- α-cristobalite SiO2(101) at 4.9 single silanols nm⁻² after addition of HCl (4.9 nm⁻²), one impact of a neutral 25 eV Ar atom, normal incidence, impact parameter 1.69 Å to H (0.7 Å above the top) and 1.79 Å to O (at the top), slab at 0 K, depths below the host's highest atom, negative above it: r2SCAN molecular dynamics (remark: one trajectory, not a mean) kinetic energy (KE) of the substrate atoms at a simulation time of 317.8 fs 4.92 eV, kinetic energy (KE) of the substrate atoms at a simulation time of 522.2 fs 2.61 eV
- F-terminated Si(100)-(2×1) (one F per dimer atom), one impact of a neutral 75 eV Ar atom, incident normally, aim point 0.1 Å from the uppermost atom, F, path passing F 1.5 Å above the top at 0.11 Å and Si at the top at 0.60 Å, slab at 0 K, depth is distance below the host's highest atom, negative above it: r2SCAN molecular dynamics (remark: one trajectory, not a mean) kinetic energy (KE) of the substrate atoms at a simulation time of 29.7 fs 65.42 eV, kinetic energy (KE) of the substrate atoms at a simulation time of 46.6 fs 49.28 eV, kinetic energy (KE) of the substrate atoms at a simulation time of 103.6 fs 29.54 eV, kinetic energy (KE) of the substrate atoms at a simulation time of 214.6 fs 16.40 eV, kinetic energy (KE) of the substrate atoms at a simulation time of 337.6 fs 13.71 eV, kinetic energy (KE) of the substrate atoms at a simulation time of 409.6 fs 14.02 eV